rhombohedral RhNaF₆ in R3̄, no. 148
functional: SevenNet-0 (machine-learned potential)
remark: doubtful: it relaxed to a cell whose proportions differ from the given one's by over 8%
softest optical mode frequency at q = 0 (negative if unstable): 42.27 cm⁻¹

ordered Cs<sub>0.6</sub>Li<sub>0.4</sub>Cl in Imm2
functional: DFT-r2SCAN
softest optical mode frequency at q = 0 (negative if unstable): 36.27 cm⁻¹
average ε<sub>∞</sub>: 2.608
isotropically averaged refractive index n(λ → ∞): 1.615

Be<sub>6</sub>S<sub>5</sub>O in P31m, biaxial ε<sub>∥</sub> = -0.8%, (0001) plane
functional: PBEsol+D3(BJ)
softest optical mode frequency at q = 0 (negative if unstable): 169.5 cm⁻¹
average ε<sub>∞</sub>: 5.420
isotropically averaged refractive index n(λ → ∞): 2.328
optical birefringence (extraordinary minus ordinary): 0.024

Ba2CuZnGe2 in P-6m2
functional: DFT-PBEsol
softest optical mode frequency at q = 0 (negative if unstable): 61.97 cm⁻¹
phonon contribution to the basal-plane electrical resistivity at 300 K: 29.37 μΩ-cm
total EPC strength λ: 0.313